Calculated properties

[HSE] wurtzite GaN (P63mc), interstitial Ag, charge +2, spin 1/2, about Cs symmetry, nucleus: Ga with 4 N at 1.90 to 1.95 Å, 1.9 Å from the atom with the most spin (remark: the isotropic part lacks core polarization): ⁶⁹Ga principal hyperfine coupling constant (smallest in magnitude) = -80.4 MHz, intermediate-magnitude principal value of the ⁶⁹Ga hyperfine tensor = -81.8 MHz, largest-magnitude principal value of the ⁶⁹Ga hyperfine tensor = -83.6 MHz